Calculated properties

monoclinic MnCrB7C (#6) by DFT (PBEsol) -> theoretical band-gap energy 0.00 eV
tetragonal Pb5STe4 (#139) by HSEsol -> theoretical band-gap energy 0.64 eV
ilmenite CdSnO3, uniaxial strain ∥ [0001]: +2.4%, transverse dimensions constant by HSE06@PBE -> theoretical band-gap energy 2.59 eV [experiment: unstrained CdSnO3 (ilmenite, R-3): band gap 3.07 eV]
orthorhombic Ba2LaTaO6 (#25), at 2 GPa by HSE06@PBE -> theoretical band-gap energy 4.52 eV